Calculations on WO2 [P63/mmc] with GW (G₀W₀@PBE) yield a computed minimum direct band gap of 2.325 eV. With MACE-MPA-0 (machine-learned potential), we obtain for CdN2Si [No. 160] a cell volume per atom of 12.6 Å^3/atom.